Q: What does rev-vdW-DF2 give for the reaction AlH2(N(CH3)2)* → AlH(N(CH3)2)* + H* on Al-terminated γ-TiAl(110) (remark: the saddle is mainly another motion than the bond's breaking)?
A: The d_TS(Al-H), breaking bond is 1.92 Å, the magnitude of the imaginary vibrational wavenumber at the saddle point, slab kept rigid is 234 1/cm, the net Bader charge of the adsorbate at the transition state is -1.29 e and the ZPE correction to the forward barrier is -0.02 eV.